{"formula": "F impurity at an interstitial site in the Σ75 asymmetric GB of fcc Cu, θ = 52.2°, (3 -4 0)/(2 -11 10)", "case": "site 1 of 62, sorted from most to least stable with an ML potential, 1.04 solute atoms nm⁻²", "xc": "RPBE", "remark": "not checked against measurements", "E_seg relative to the most stable site in bulk Cu (negative if bound) [eV]": -1.10}